LaGaTeO6 (P-31c)
functional: r²SCAN
vibrational contribution to the free energy at 50 K: 69 meV/atom
vibrational contribution to the free energy at 100 K: 67 meV/atom
vibrational contribution to the free energy at 200 K: 58 meV/atom
vibrational contribution to the free energy at 298 K: 41 meV/atom
vibrational contribution to the free energy at 600 K: -44 meV/atom
vibrational contribution to the free energy at 1000 K: -213 meV/atom